Li2Tl2SiS6 (space group #9) / hybrid DFT (HSE06) / density: 4.221 g/cc / average nearest-neighbor distance ⟨dNN⟩: 2.336 angstrom / lattice parameter along the a axis: 12.34 angstrom / lattice parameter b: 7.092 angstrom / lattice parameter c: 12.34 angstrom / conventional-cell β: 110.4 °
W2Pt2Se5Te3 (space group P3m1) / rVV10 / density: 8.777 g/cc / average nearest-neighbor distance ⟨dNN⟩: 2.645 angstrom / lattice parameter along the a axis: 3.723 angstrom / lattice parameter c: 24.20 angstrom / W-site bond length averaged over the 6 nearest neighbours: 2.713 angstrom
Ru3Ge (space group Fm-3m) / DFT (PBEsol) / density: 11.39 g/cc / average nearest-neighbor distance ⟨dNN⟩: 2.611 angstrom / lattice parameter along the a axis: 6.030 angstrom / Ru-site bond length averaged over the 8 nearest neighbours: 2.611 angstrom
MnFePd2 (space group #139) / DFT (r2SCAN) (remark: not the ground state) / density: 9.262 g/cc / average nearest-neighbor distance ⟨dNN⟩: 2.685 angstrom / lattice parameter along the a axis: 4.067 angstrom / lattice parameter c: 7.017 angstrom / Mn-site bond length averaged over the 12 nearest neighbours: 2.749 angstrom